Ta2CrFeRu2 in C2/m | PBEsol | energy of formation: -0.17 eV/atom
UPb2 in Cmmm | LDA (remark: doubtful: it includes the strain energy of another functional's geometry) | energy of formation: 0.33 eV/atom
HfS3SeSn in Imm2, orthorhombic | r2SCAN | energy of formation: -1.07 eV/atom
Ga2NbO10Sr2Ta in P-1, triclinic | LDA (remark: doubtful: it includes the strain energy of another functional's geometry) | energy of formation: -2.95 eV/atom